Calculated properties

crystal, space group, case, method, remark, result
Cu2CdGeTeSe3, Cm, conduction electrons, HSE06+SOC, -, maximum power factor divided by relaxation time at room temperature with a Seebeck coefficient magnitude of at least 100 μV/K 1.1 ×10¹⁰ W/(m K² s); maximum power factor divided by relaxation time at 600 K with a Seebeck coefficient magnitude of at least 100 μV/K 7.6 ×10¹⁰ W/(m K² s); maximum power factor divided by relaxation time at 900 K with a Seebeck coefficient magnitude of at least 100 μV/K 18 ×10¹⁰ W/(m K² s)
scheelite-type CaZnF4, -, holes in the valence band, HSE06+SOC, "The holes are so heavy that they may hop rather than move in bands, which the calculation assumes", (S²σ/τ)_max at room temperature 16 ×10¹⁰ W/(m K² s); (S²σ/τ)_max at T = 600 K 17 ×10¹⁰ W/(m K² s); (S²σ/τ)_max at T = 900 K 16 ×10¹⁰ W/(m K² s)
CaCdPb, P-62m, holes, r2SCAN+SOC, "The undoped crystal's own electrons and holes change the coefficient by 10 μV/K or more up to 10²⁰ per cm³ at 300 K, up to 10²¹ at 600 K and up to 10²¹ at 900 K, and the second set's often at heavier doping and lower temperature too. Those values, of which some even have their sign reversed, hang on the overlap, and on giving electrons and holes the same relaxation time. r2SCAN can close a real gap. HSE06 gives these bands no gap", (S²σ/τ)_max at room temperature 0.026 ×10¹⁰ W/(m K² s)
pyrite-type MgSe2, Pa-3, electrons, HSE06+SOC, -, (S²σ/τ)_max at room temperature 27 ×10¹⁰ W/(m K² s); (S²σ/τ)_max at T = 600 K 58 ×10¹⁰ W/(m K² s); (S²σ/τ)_max at T = 900 K 73 ×10¹⁰ W/(m K² s)